DFT results

DFT (r2SCAN) predicts that the (041) surface of Mg2Pd5Sn (space group Pbam) has a workfunction of 4.47 eV. DFT (r2SCAN) gives the (111) surface of Hf2ZnSb3 (space group P-4m2) a workfunction of 4.47 eV. DFT (r2SCAN) gives the (210) surface of CdMn4Se8 (space group F-43m) a workfunction of 5.46 eV. DFT (r2SCAN) predicts that the (0001) face of ScZr4Te8 (space group R-3m) has a workfunction of 3.61 eV. DFT (r2SCAN) predicts that the (11-21) face of CaCu5-type YNi5 has a workfunction of 4.15 eV. r2SCAN+rVV10 predicts that the (101) face of Sc3AgO (space group I4/mcm) has a workfunction of 3.94 eV. DFT (r2SCAN) gives the (114) face of Sr2Pd4P3 (space group I-4m2) a workfunction of 3.73 eV. r2SCAN+rVV10 predicts that the (20-3) surface of Hg8In (space group C2/m) has a workfunction of 4.27 eV.